First-principles data

amorphous HfO2 with 6.7 OH per nm², H2 adsorbed on a full inhibitor layer of trimethoxy(propyl)silane (bound by Si(nPr)(OMe)3 + H* → SiC5H13O2* + CH4O; 2.5 per nm²), 1.19 nm² cell
functional: transition-state theory on HSE06-D3(BJ)//r2SCAN+rVV10
remark: r2SCAN+rVV10 missed its lab check on layers' densities and losses; one patch of a glass that a learned potential made; the reference surface relaxed to a lower form
log10 of the first-order rate constant for molecular desorption in s⁻¹ at 150 °C: 11.9
log10 of the first-order rate constant for molecular desorption in s⁻¹ at 250 °C: 11.9
log10 of the first-order rate constant for molecular desorption in s⁻¹ at 350 °C: 11.8
log10 of the first-order rate constant for molecular desorption in s⁻¹ at 450 °C: 11.8

model SiOCH: methylated a-SiO2, 2.8 Si-CH3 nm⁻², 1.4 OH nm⁻², H2 adsorbed on a full inhibitor layer of hexafluoroacetylacetone (enol) (bound by Hhfac + OH* → C5HO2F6* + H2O; 0.7 per nm²), surface cell area 1.45 nm²
functional: transition-state theory on HSE06-D3(BJ)//r2SCAN+rVV10
remark: r2SCAN+rVV10 missed its lab check on layers' densities and losses; one patch of a glass that a learned potential made; the slab may have a lower form
log10 of the first-order rate constant for molecular desorption in s⁻¹ at 150 °C: 12.5
log10 of the first-order rate constant for molecular desorption in s⁻¹ at 250 °C: 12.4
log10 of the first-order rate constant for molecular desorption in s⁻¹ at 350 °C: 12.4
log10 of the first-order rate constant for molecular desorption in s⁻¹ at 450 °C: 12.3

β-Si3N4(0001) with 6.0 OH and 6.0 NH per nm², carrying the product of O-H* + MoCl5 → O-MoCl4* + HCl, H2 adsorbed, surface cell area 1.50 nm²
functional: transition-state theory on rev-vdW-DF2//r2SCAN+rVV10
remark: not checked against measurements; the precursor's own reaction is doubtful; the slab has a lower form
log10 of the first-order rate constant for molecular desorption in s⁻¹ at 150 °C: 12.3
log10 of the first-order rate constant for molecular desorption in s⁻¹ at 250 °C: 12.2
log10 of the first-order rate constant for molecular desorption in s⁻¹ at 350 °C: 12.0
log10 of the first-order rate constant for molecular desorption in s⁻¹ at 450 °C: 12.0

clean tungsten (110) surface, dichlorobis(cyclopentadienyl)hafnium adsorbed on a full inhibitor layer of bis(dimethylamino)dimethylsilane (bound by SiMe2(NMe2)2 → SiC4H12N* + C2H6N*; 1.3 per nm²), surface cell area 1.48 nm²
functional: transition-state theory on optB88-vdW//r2SCAN+rVV10
remark: not checked against measurements; the inhibitors move aside, over an unknown barrier; with estimated vibrations
log10 of the first-order rate constant for molecular desorption in s⁻¹ at 150 °C: 12.6

clean TiN(100), tetrakis(dimethylamido)hafnium adsorbed on a full inhibitor layer of butanal (bound by butanal → C4H7O* + ½ H2; 5.6 per nm²), surface cell area 1.78 nm²
functional: transition-state theory on optB88-vdW//r2SCAN+rVV10
remark: not checked against measurements; with estimated vibrations
log10 of the first-order rate constant for molecular desorption in s⁻¹ at 150 °C: 9.0
log10 of the first-order rate constant for molecular desorption in s⁻¹ at 250 °C: 11.0
log10 of the first-order rate constant for molecular desorption in s⁻¹ at 350 °C: 12.3

clean ruthenium (0001) surface, HfCl4 adsorbed on a full inhibitor layer of hexafluoroacetylacetone (enol) (bound by Hhfac → C5HO2F6* + ½ H2; 2.5 per nm²), surface cell area 1.57 nm²
functional: transition-state theory on r2SCAN+rVV10
remark: not checked against measurements; with estimated vibrations
log10 of the first-order rate constant for molecular desorption in s⁻¹ at 150 °C: 12.8

clean copper (111) surface, tricarbonyl(trimethylenemethane)ruthenium adsorbed on a full inhibitor layer of methanethiol (bound by MeSH → CH3S* + ½ H2; 6.1 per nm²), surface cell area 1.48 nm²
functional: transition-state theory on r2SCAN+rVV10
remark: not checked against measurements; with estimated vibrations
log10 of the first-order rate constant for molecular desorption in s⁻¹ at 150 °C: 12.9

Si(100) (2×1) reconstructed surface with every dimer atom capped by one H, methylsilane adsorbed, surface cell area 1.18 nm²
functional: transition-state theory on HSE06-D3(BJ)//r2SCAN+rVV10
remark: not checked against measurements
log10 of the first-order rate constant for molecular desorption in s⁻¹ at 150 °C: 12.1
log10 of the first-order rate constant for molecular desorption in s⁻¹ at 250 °C: 12.6
log10 of the first-order rate constant for molecular desorption in s⁻¹ at 350 °C: 13.0

monoclinic ZrO2(-111), hydroxylated (4.5 bridging OH per nm²), MoCl5 adsorbed on a full inhibitor layer of (dimethylamino)trimethylsilane (bound by SiMe3(NMe2) + H* → SiC3H9* + C2H7N; 3.0 per nm²), surface cell area 1.33 nm²
functional: transition-state theory on optB88-vdW//r2SCAN+rVV10
remark: not checked against measurements; with estimated vibrations
log10 of the first-order rate constant for molecular desorption in s⁻¹ at 250 °C: 12.6